First-principles data

Crystal  Space group  System  Functional  Remark  Result  expt.
zinc-blende indium(III) antimonide  F-43m  (110) facet, 11.7-Å-thick slab  HSEsol  -  EA 3.96 eV  electron affinity 4.59 eV (single crystal, (110) face, photoelectric threshold minus gap)
orthorhombic titanium monoselenide  Pnma  (001) facet, 12.5-Å-thick slab  PW91  doubtful: it includes the strain energy of another functional's geometry  surface energy γ 1.07 J/m^2  -
monoclinic Pt3SSe5  Cm  2D slab, 2-layer slab  PBE+D3(BJ)  -  cleaving energy 0.69 J/m^2  -
scheelite-type bismuth(III) arsenate  -  (001) facet, 11.6-Å-thick slab  BLYP  -  calculated band gap 2.62 eV  -